Sr2YAu4Ga3 [P-4m2]; DFT (r2SCAN); CIELAB lightness L* 83; CIELAB a* (+ red, − green) -1; b* value 2; chroma in the CIE L*a*b* colour space 2
Mg6Rh5Pt [Immm]; DFT (r2SCAN); CIELAB lightness L* 81; CIELAB a* (+ red, − green) -1; b* value 4; chroma in the CIE L*a*b* colour space 4
ScTaRuRh [No. 216]; DFT (r2SCAN); CIELAB lightness L* 72; CIELAB a* (+ red, − green) 2; b* value 1; chroma in the CIE L*a*b* colour space 2
Y₆As₃P₂S [No. 12]; DFT (r2SCAN); CIELAB lightness L* 65; CIELAB a* (+ red, − green) -1; b* value 1; chroma in the CIE L*a*b* colour space 1
BaCuMgSe₃ [No. 63]; DFT (r2SCAN); CIELAB lightness L* 42; CIELAB a* (+ red, − green) -6; b* value -10; chroma in the CIE L*a*b* colour space 11
Ta₂Co₂Pd [No. 127]; DFT (r2SCAN); CIELAB lightness L* 77; CIELAB a* (+ red, − green) 2; b* value -1; chroma in the CIE L*a*b* colour space 2
La₃Ir₄Ga₇ [No. 12]; DFT (r2SCAN); CIELAB lightness L* 79; CIELAB a* (+ red, − green) -1; b* value 4; chroma in the CIE L*a*b* colour space 4
CaY2Pd9 [P4/mmm]; DFT (r2SCAN); CIELAB lightness L* 75; CIELAB a* (+ red, − green) -5; b* value -6; chroma in the CIE L*a*b* colour space 8
SrPd₂AsH [No. 63]; DFT (r2SCAN); CIELAB lightness L* 64; CIELAB a* (+ red, − green) 3; b* value -1; chroma in the CIE L*a*b* colour space 3
TiCoRhCu [No. 47]; DFT (r2SCAN); CIELAB lightness L* 85; CIELAB a* (+ red, − green) -1; b* value -1; chroma in the CIE L*a*b* colour space 1
CaRhB [P4/nmm]; r2SCAN+rVV10; CIELAB lightness L* 74; CIELAB a* (+ red, − green) 0.00; b* value 23; chroma in the CIE L*a*b* colour space 23
LaPt₄Zn [No. 187]; DFT (r2SCAN); CIELAB lightness L* 79; CIELAB a* (+ red, − green) -2; b* value 6; chroma in the CIE L*a*b* colour space 6